Calculated properties

formula	method	shortest interfacial Al–Ru bond, adsorbate Al to surface Ru [angstrom]	shortest bond from adsorbate Al to surface Al [angstrom]	shortest interfacial C–Ru bond, adsorbate C to surface Ru [angstrom]	length of the longest Al-C bond within the adsorbed species [angstrom]
adsorbed Al(CH3)3 on Al/Ru-terminated RuAl(110)	rev-vdW-DF2	2.52	2.68	2.35	2.15